Calculated properties

compound, symmetry, case, functional, remark, result
InAlNSb, "Cm, #8", "biaxial ε∥ = +1%, (010) plane", PBEsol, doubtful, E(ε) − E(0) 0.874 meV per atom
CuAuRe2O8, I-4, -, PBEsol, -, average electron effective mass 0.95 m_0